First-principles data

MS1 run on LiAgMn2TiSe6 (space group P312) (remark: doubtful: it includes the strain energy of another functional's geometry) finished: enthalpy of formation = -0.76 eV atom⁻¹
HSE06 run on NiAs-type PdTe, neutral native Pd interstitial (Pd_i), Te-rich case, periodic cell with 32 atoms (remark: doubtful: it includes the strain energy of another functional's geometry) finished: formation energy E_f = 1.14 eV